First-principles data

Calculations on a vacancy of Mg next to interstitial H in MgO in Fm-3m (charge +1, spin 1, about Cs symmetry, nucleus: O with 6 Mg at 2.05 to 2.14 Å, 5.9 Å from the atom with the most spin) with DFT-HSE06 (remark: HSE06, which gave the structure, may spread the hole too far) yield a ¹⁷O principal hyperfine coupling constant (smallest in magnitude) of 1.80 MHz, a ¹⁷O principal hyperfine coupling constant (middle by magnitude) of 1.82 MHz, a largest-magnitude principal value of the ¹⁷O hyperfine tensor of -6.10 MHz and a core-polarization contribution to the ¹⁷O isotropic hyperfine coupling constant of 2.12 MHz.
Calculations on the homogeneous gas reaction in which Co(CO)3 oxidatively adds SiH2Cl2 to afford Co(SiH2Cl)Cl(CO)3 with transition-state theory with Eckart tunneling on PW6B95-D3(BJ)//ωB97X-D3(BJ) (remark: the same calculation in ωB97M-V missed its lab check on rates; may be far slower at low pressure) yield a common logarithm of the high-pressure limiting rate coefficient in cm³ molecule⁻¹ s⁻¹ at 100 °C of -15.8, a common logarithm of the high-pressure limiting rate coefficient in cm³ molecule⁻¹ s⁻¹ at 200 °C of -15.6, a common logarithm of the high-pressure limiting rate coefficient in cm³ molecule⁻¹ s⁻¹ at 300 °C of -15.4 and a common logarithm of the high-pressure limiting rate coefficient in cm³ molecule⁻¹ s⁻¹ at 400 °C of -15.3.
With r2SCAN+rVV10+SOC, we obtain for P_S substitutional impurity in unsupported Janus monolayer WSSe with 2H structure (remark: such values missed their lab check) a transition level ε(0/-1) measured from the VBM of 0.42 eV, a transition level ε(0/-1) measured down from the CBM of 1.16 eV and a defect level ε(0/-1) with respect to the vacuum level of -5.00 eV.
With RPBE//rev-vdW-DF2, we obtain for CH3C(CH)OH adspecies on the Si termination of NiSi2(111) (remark: the same calculation in rev-vdW-DF2 missed its lab check) a formation energy E_f with respect to gaseous CH4, H2O and H2 of 3.61 eV.
Calculations on the reaction Ni* + 2 Cl* + SMe2(g) → Ni vacancy + NiCl2(SMe2)(g) at a top Ni atom (originally bonded to 5 Cl) on NiCl2(10-14) slab (1.44 nm² cell) with rev-vdW-DF2//r2SCAN+rVV10 (remark: not checked against measurements) yield an overall ΔE per removed atom of 1.68 eV.
Calculations on wurtzite Al0.83Sc0.17N with La on 2.08% of the cation sites (stress-free, one quasi-random Al39Sc8LaN48 cell) with r2SCAN+rVV10 yield a mean in-plane Born effective charge of N (plane normal to c) of -2.68 e and an average Born effective charge of N along the c axis of -2.83 e.
With r2SCAN-D4//ωB97X-D3(BJ), we obtain for electron-impact dissociative attachment of NiCl(NH2) gas forming Ni(NH2) and Cl⁻ (remark: not checked against measurements) a thermodynamic energy threshold E_thr at 0 K of 0.86 eV.
Calculations on an isolated neutral Nb–Sn atom pair (lowest electronic state found, classical scattering by the repulsive part of the potential, by centre-of-mass energy) with scalar-relativistic CCSD(T) (remark: not checked against measurements) yield a cross section for momentum transfer at an energy of 100 eV of 5.36 Å².
With HSE06 on r2SCAN geometries, we obtain for a Ga atom (bonded to 4 O and 1 H; to 4 O without the defect; 1.70 Å from the defect) at interstitial H (charge -1; as H on metal; nearest metals Zn at 1.7 Å, Ga at 1.7 Å, Zn at 2.8 Å, Zn at 2.9 Å and Ga at 3.1 Å) in a-InGaZnO (In:Ga:Zn = 5:1:3) (remark: such values missed their lab check; a learned potential made the glass; usually not the lowest form at this charge; includes a lasting rearrangement of the glass) a ⁷¹Ga quadrupolar coupling constant C_Q of -22.1 MHz.
Calculations on the reaction Ru(chd)(CO)3 → Ru(chd)(CO)2* + CO (Ru(chd)(CO)3 = tricarbonyl(1,3-cyclohexadiene)ruthenium) on hydroxylated m-ZrO2(-111) surface (4.5 bridging OH/nm²) (1.33 nm² cell) with HSE06-D3(BJ)//r2SCAN+rVV10 (remark: r2SCAN+rVV10 missed its lab check on barriers) yield a barrier height measured from the adsorbed state of 1.51 eV and a transition-state energy referenced to the reactants at infinite separation of 0.50 eV.
With B2GP-PLYP-D3(BJ)//ωB97X-D3(BJ), we obtain for the gas-phase dissociation BMe3(PH3) → BMe3 + PH3 (remark: not checked against measurements) a bond cleavage energy at 0 K of 0.06 eV.
With ωB97X-D3(BJ), we obtain for gaseous BHMe⁺ (singlet, cation of: hydrido(methyl)boron) a B–H interatomic distance (central atom to ligand) of 1.176 Å, a boron–carbon distance of 1.461 Å and a carbon–boron–hydrogen angle of 180 deg.
Calculations on Cl adatom on the Mo(110) surface with an initial C areal density of 5.3 nm⁻² (1.12 nm² cell) with rev-vdW-DF2 (remark: the surface itself rearranges; the layer has a lower arrangement that the search missed) yield a smallest bond length between Cl of the adsorbate and Mo of the surface of 2.50 Å.
Calculations on an added Si atom (bonded to 2 O at 1.66 to 1.68 Å and 2 N at 1.74 to 1.77 Å; 0.9 Å outside the electrode's outer plane) at Si on Ti's site (0.9 Å outside the electrode's outer plane) in a stack of TiN(001)/a-HfO2/TiN(001) stack with 5.2 extra O atoms per nm² with DFT-r2SCAN (remark: one small model of the interface; the stack has a lower, rebuilt form; includes a wider rearrangement of the stack; atoms move off their sites) yield a net atomic charge of Si from Bader analysis of the ground state of 3.22 e.
With harmonic transition-state theory on r2SCAN+rVV10//rev-vdW-DF2, we obtain for dissociation of adsorbed CH3Br into CH3* and Br* on Si-terminated TaSi2(10-12) (remark: the same calculation in rev-vdW-DF2 missed its lab check on barriers) a log₁₀ of the forward rate constant k_f (s⁻¹) at 200 °C of 3.3, a log₁₀ of the forward rate constant k_f (s⁻¹) at 300 °C of 5.0, a log₁₀ of the forward rate constant k_f (s⁻¹) at 400 °C of 6.2, a log10 of the reverse rate constant in s⁻¹ at 300 °C, per site at unit coverages of -12.0 and a log10 of the reactive uptake coefficient per gas-surface collision at T = 300 °C of -6.4.
With transition-state theory on r2SCAN+rVV10 with PBEsol's prefactor, we obtain for an isolated H adatom on Rh(111) (remark: this method missed its lab check on barriers; the slab's magnetism may be an artefact) a rate constant k_hop(25 °C) per path, easiest direction of 1.7e+11 s⁻¹ and a rate constant k_hop(100 °C) per path, easiest direction of 4.1e+11 s⁻¹.
Calculations on the transition state of the gas-phase protolysis ScCp3 + HI → ScCp2I + CpH (singlet path) with ωB97X-D3(BJ) yield a r_Sc–C (breaking bond) of 2.56 Å, a Mayer bond order of the scissile scandium–carbon bond of 0.87, a r_H–I (breaking bond) of 1.69 Å, a Mayer bond order of the scissile hydrogen–iodine bond of 0.73, a d(Sc–I) of the forming bond of 3.18 Å and a Mayer bond order of the forming Sc-I bond of 0.36.
With r2SCAN+rVV10, we obtain for the reaction RuCpEt(CO)2 → Ru(C5H5)Et(CO)* + CO (RuCpEt(CO)2 = dicarbonyl(cyclopentadienyl)(ethyl)ruthenium) on amorphous SiO2 with 4.1 OH per nm² (1.45 nm² cell) (remark: one patch of a glass that a learned potential made; the slab has a lower form) a d_TS(Ru–O) of the bond formed in the reaction of 2.60 Å, a Ru–C separation at the saddle point for the bond that breaks of 2.56 Å and a lower bound on the imaginary frequency of the transition state of 110 cm⁻¹.
Calculations on the oxidation of the In–P bond in the InP cluster model In(OH)2(H2O)-PH2 by HO2⁻ in water (3 further explicit waters, etchant at 1 mol/L, multistep oxidation) with ωB97M-V/SMD//B3LYP-D4 (remark: this method missed its lab check; includes the metal's uptake of water; the metal may hold too few waters) yield an electronic energy of the fourth transition state (In–P bond breaking) with respect to the isolated reactants of -389.3 kJ mol⁻¹ and an electronic energy ΔE of the product complex referenced to the free reactants of -413.2 kJ mol⁻¹.
Calculations on an inhibitor layer of 1,2-ethanedithiol (bound by ethanedithiol + OH* → C2H5S2* + H2O) on amorphous Al2O3 with 7.2 OH per nm² (1.11 nm² cell) with r2SCAN+rVV10 (remark: this method missed its lab check on layers' densities and losses; one patch of a glass that a learned potential made; the full layer is unfavourable at 200 °C and 100 Pa; the slab has a lower form) yield a ΔE per molecule added, θ = 1.8 → 2.7 nm⁻² of 0.20 eV and a ΔE per molecule added, θ = 2.7 → 3.6 nm⁻² of 0.59 eV.
Calculations on single Nb atom on freestanding 1H-MoSe2 monolayer with two adjacent Se column vacancies (four Se atoms missing) with RPBE on r2SCAN+rVV10 geometries (remark: not checked against measurements; a trap on the path costs more to leave; leaving the opening costs more) yield a through-plane migration barrier across the sheet from the landing site of 0.62 eV.
Calculations on substitutional N on the O site in amorphous Ga-Zn-O (Ga:Zn = 1:1) (at an O site originally bonded to Ga at 1.79 Å, Zn at 1.90 Å, Zn at 1.95 Å) with HSE06 (relaxed in HSE06) (remark: a learned potential made the glass; not checked against measurements, and a related check on crystals missed; one site in one model) yield a transition level ε(0/-1) measured down from the CBM of 1.00 eV and a transition level ε(0/-1) measured from the VBM of 1.87 eV.
Calculations on the reaction Ta(NH2)Br* → Ta(NH2)* + Br* on N-terminated ε-TaN(10-11) with RPBE//rev-vdW-DF2 (remark: this method puts whole depositions too far uphill) yield a ΔE_rxn (species adsorbed separately) of 0.38 eV.
With DFT-PBEsol, we obtain for the band of the Si-Cl stretch of Cl bonded to Si (mixed with the motion of the slab's own bonds; the higher in wavenumber of 2 such; one mode per cell) on Si(100)-(2×1), with one Cl on each dimer atom (1.2 nm² cell) (remark: not checked against measurements; rough, from few k-points) an IR intensity per cell summed over both in-plane directions of 0.0 km/mol.